When the Vac_As–Mg_Ga pair in zincblende gallium monoarsenide (lowest formation energy configuration for each q) is calculated with HSE06 (remark: a charge isn't stable at this strain), the change in formation energy at a hydrostatic volume change of +1.5% (charge -1, Fermi level at the valence band top) is 101 meV, the change in formation energy at +2% biaxial strain in the (001) plane in the most favourable orientation (charge -1, Fermi level at the valence band top) is -82 meV and the change in formation energy at +1% strain under uniaxial stress along [110] in the most favourable orientation (charge -1, Fermi level at the valence band top) is -43 meV.